monoclinic ZrO₂ in P2₁/c, N(O)-N(O) complex, charge +2, spin 1, on the O site with 3 Zr at a mean 2.09 Å and the O site with 3 Zr at a mean 2.09 Å, about C1 symmetry, nucleus: Zr with 6 O at 2.07 to 2.26 Å and 1 N at 2.28 Å, 2.28 Å from the atom with the most spin; HSE06 hybrid DFT (remark: the ground state is unsure; the isotropic part is numerically unsure by about 3 MHz; the isotropic part lacks core polarization); principal ⁹¹Zr hyperfine value (smallest in size): -16.6 MHz; principal ⁹¹Zr hyperfine value (middle in size): -17.0 MHz; principal ⁹¹Zr hyperfine value (largest in size): -28.7 MHz